formula & space group & case & functional & remark & result \\
\hline
CdZrO3 & R3c, rhombohedral & - & optB88-vdW & - & calculated smallest valence-to-conduction band gap at the same k-point 2.699 eV \\
GaAl7P8 & R3m, rhombohedral & biaxially strained by +1% in the (11-20) plane & DFT (PBEsol) & - & V/N 20.7 Å³ per atom \\
Ba2SrTi3O9 & Amm2, orthorhombic & - & mBJ & - & electron effective mass m* 0.93 m_0 \\
In5BN6 & Cm, monoclinic & - & SevenNet-l3i5 (machine-learned potential) & - & bulk modulus B 136 GPa \\
ZrGeO4 & P-4m2, tetragonal & - & DFT (r2SCAN) & doubtful: it includes the strain energy of another functional's geometry & E_f -2.53 eV/atom \\
TiMoN2 & P-3m1, trigonal & - & MACE-MPA-0 (machine-learned potential) & without LO-TO splitting & top zone-centre optical mode 547 cm⁻¹ \\
Au3Cu5In8 & P-3m1, trigonal & - & DFT (PBEsol) & - & E_f -0.09 eV/atom \\
La2LuAlO6 & R-3, rhombohedral & - & SevenNet-l3i5 (machine-learned potential) & without LO-TO splitting & top zone-centre optical mode 681 cm⁻¹ \\